CuMnHfS4 (Imma)
functional: r²SCAN
remark: the magnetic order is undecided
net magnetic moment μ: 0.0 μB/atom

Cd2SeS (P-4m2)
functional: HSE
net magnetic moment μ: 0.0 μB/atom

double perovskite Sr2CuTeO6
functional: r2SCAN+U+rVV10
net magnetic moment μ: 0.0 μB/atom

NiIrB (P21/m)
functional: r²SCAN
net magnetic moment μ: 0.0 μB/atom

YIr2B2 (Fddd)
functional: r²SCAN
net magnetic moment μ: 0.0 μB/atom

Ca3ScPd4 (Pmmm)
functional: r²SCAN
net magnetic moment μ: 0.0 μB/atom

ZnZrNb2O8 (C2/c)
functional: r²SCAN
net magnetic moment μ: 0.0 μB/atom

Cu3Sn (P63/mmc)
functional: r²SCAN
net magnetic moment μ: 0.0 μB/atom

calcite-type AlBO3 (R-3c)
functional: r2SCAN+rVV10
net magnetic moment μ: 0.0 μB/atom

BaPtAuSn2 (P4/nmm)
functional: r²SCAN
net magnetic moment μ: 0.0 μB/atom

AgPd3S4 (Pm-3n)
functional: r2SCAN+rVV10
remark: the magnetic order is undecided
net magnetic moment μ: 0.0 μB/atom

In2HfF6 (P-3m1)
functional: HSE06+D3
net magnetic moment μ: 0.0 μB/atom

AgPt2Se3 (P-3m1)
functional: HSE
net magnetic moment μ: 0.0 μB/atom

CuPdS2 (P21/c)
functional: r²SCAN
net magnetic moment μ: 0.0 μB/atom

BaMnAsF (P4/nmm)
functional: r²SCAN
net magnetic moment μ: 0.0 μB/atom

RuGa2 (Fddd)
functional: r²SCAN
net magnetic moment μ: 0.0 μB/atom